Computed values

- monoclinic TaSc$_{2}$BC in C2: MS-B86bl (remark: doubtful: it includes the strain energy of another functional's geometry) energy relative to the composition-weighted average of Sc$_{2}$TaC$_{2}$ and Sc$_{2}$TaB$_{2}$ in their C2/c forms -5.971 meV atom⁻¹